Formula & Space group & Case & Theory & Remark & Result \\
\hline
a 4-atom Ir cluster on α-cristobalite SiO2(101) with 4.9 NH2 per nm² & - & unreacted with the surface & PBEsol & the same calculation in r2SCAN+rVV10 missed its lab check; may include a change of the surface itself; rests on an intact structure that is metastable against reacting with the surface; the surface is metastable, as it has a lower form & energy of the heaped or upright form less the flat-lying form 0.18 eV \\
inward transport of atomic fluorine at the NiSi$_2$ (111) facet terminated by silicon & - & 2.0 F atoms/nm², from its most stable site on the surface to that up to 2.58 Å deep & BEEF-vdW on rescaled rev-vdW-DF2 geometries & not checked against measurements; a whole plane shifted sideways, so it may depend on the slab's size; a lower route may have been missed & zero-point-exclusive overall barrier height 4.42 eV \\
rhombohedral yttrium oxyfluoride & No. 166 & $\mathrm{S_{O}}$ & r²SCAN & - & r$_{min}$(S–Y), charge state q = -1 2.50 Å; off-centre displacement of the S atom at charge -1 0.32 Å; r$_{min}$(S–Y), charge state q = -2 2.51 Å; off-centre displacement of the S atom at charge -2 0.35 Å; r$_{min}$(S–Y), charge state q = -3 2.53 Å; off-centre displacement of the S atom at charge -3 0.37 Å \\
Sr:HfO$_2$ in the antipolar Pbca phase, 3.12 cation% Sr, with compensating V_O on 1.56% of O sites & - & clamped to the polar phase's (111) plane at +2% biaxial strain, in its own lowest orientation, one quasi-random Hf31SrO63 cell & r2SCAN+rVV10 & not checked against measurements & smallest pseudocubic lattice constant 5.061 Å; median of the three pseudocubic lattice parameters 5.109 Å; long-axis lattice parameter of the pseudocubic cell 5.281 Å \\